rhombohedral Ca2LaAg2Ge2 (R-3m) | DFT-HSE06 | average DOS within approximately ±0.2 eV of the Fermi level 0.252 states/eV per atom
monoclinic PdTe5 (P2/m), (100)-oriented surface, 10.2 Å slab | DFT-PBEsol | average DOS within approximately ±0.2 eV of the Fermi level 0.590 states/eV per atom
Ni2AgSn, (100) film, about 9 Å thick ({0001} on the underlying hexagonal axes) | vdW-DF2 | average DOS within approximately ±0.2 eV of the Fermi level 0.704 states/eV per atom
tetragonal BaMgAg (I4/mmm), (100)-oriented surface, 4.7 Å slab | DFT (LDA) | average DOS within approximately ±0.2 eV of the Fermi level 0.690 states/eV per atom
monoclinic La3Rh4Ga2 (C2/m) | SOGGA | average DOS within approximately ±0.2 eV of the Fermi level 0.627 states/eV per atom
monoclinic Si3CSn2 (Cm), (010)-oriented surface, 5.8 Å slab | optB88-vdW | average DOS within approximately ±0.2 eV of the Fermi level 0.386 states/eV per atom
hexagonal TiNb2N3 (P-6m2), (11-20)-oriented surface, 4.4 Å slab | DFT-r2SCAN | average DOS within approximately ±0.2 eV of the Fermi level 0.715 states/eV per atom
rhombohedral Ru2CoNi2Al3 (R3m), (11-20)-oriented surface, 6.1 Å slab | BLYP | average DOS within approximately ±0.2 eV of the Fermi level 0.932 states/eV per atom | near-E_F spin polarization -39.75 % | maximum site-projected spin moment 1.827 μ_B
tetragonal AgCuAl3 (I4mm), (110)-oriented surface, 7.9 Å slab | r²SCAN+D4 | average DOS within approximately ±0.2 eV of the Fermi level 0.419 states/eV per atom
hexagonal NiSn3 (P63/m), (10-10)-oriented surface, 12.2 Å slab | BLYP | average DOS within approximately ±0.2 eV of the Fermi level 0.438 states/eV per atom
tetragonal Co4NiAl5 (P4/mmm), (110)-oriented surface, 8.0 Å slab | HSEsol | average DOS within approximately ±0.2 eV of the Fermi level 0.293 states/eV per atom
tetragonal Hf3TiPd2 (P4mm), (110)-oriented surface, 9.1 Å slab | SG4 | average DOS within approximately ±0.2 eV of the Fermi level 1.008 states/eV per atom
AuCu3-type uranium trialuminide | DFT-PBEsol (remark: not the ground state) | average DOS within approximately ±0.2 eV of the Fermi level 1.435 states/eV per atom | near-E_F spin polarization 47.58 % | maximum site-projected spin moment 1.754 μ_B
orthorhombic Zr3B4 (Immm), (010)-oriented surface, 8.8 Å slab | DFT-r2SCAN | average DOS within approximately ±0.2 eV of the Fermi level 0.456 states/eV per atom
tetragonal TiNbMoZn (P4mm) | DFT-PBEsol | average DOS within approximately ±0.2 eV of the Fermi level 0.836 states/eV per atom | Fermi velocity averaged over the Fermi surface 2.801 10⁵ m/s | Voigt–Reuss–Hill shear modulus 55.66 GPa | modulus of elasticity (Hill average) 150.2 GPa | C11 261.3 GPa | C12 143.8 GPa
PdPtGe (I-4m2), (100) surface, 9.9 Å film | rMS-RPBEl | average DOS within approximately ±0.2 eV of the Fermi level 0.457 states/eV per atom
tetragonal Mn4RhCo3 (I4/mmm), (100)-oriented surface, 8.1 Å slab | DFT-r2SCAN | average DOS within approximately ±0.2 eV of the Fermi level 0.667 states/eV per atom | near-E_F spin polarization 44.61 % | maximum site-projected spin moment 3.789 μ_B
Ag2Zn3Ga2 (C2/m), (001) surface, 13.0 Å film | DFT-HSE06 | average DOS within approximately ±0.2 eV of the Fermi level 0.213 states/eV per atom
trigonal ScAu2AgGa2 (P-3m1), (11-20)-oriented surface, 4.4 Å slab | r²SCAN+SOC | average DOS within approximately ±0.2 eV of the Fermi level 0.553 states/eV per atom
TiMo2 (P-3m1), (0001) surface, 8.3 Å film | DFT-PBEsol | average DOS within approximately ±0.2 eV of the Fermi level 1.027 states/eV per atom
NbAu4, (0001) slab, film thickness ~12 Å, {111}-oriented with respect to the parent cubic axes | DFT-r2SCAN | average DOS within approximately ±0.2 eV of the Fermi level 0.457 states/eV per atom
monoclinic PtAg2 (P2/m), (100)-oriented surface, 13.9 Å slab | r²SCAN+SOC | average DOS within approximately ±0.2 eV of the Fermi level 0.410 states/eV per atom
tetragonal Pd4Ag3Ga (I4/mmm), (100)-oriented surface, 8.3 Å slab | DFT-HSE06 | average DOS within approximately ±0.2 eV of the Fermi level 0.218 states/eV per atom
tetragonal LaRuCoB2 (I-4m2) | r²SCAN+rVV10 | average DOS within approximately ±0.2 eV of the Fermi level 0.292 states/eV per atom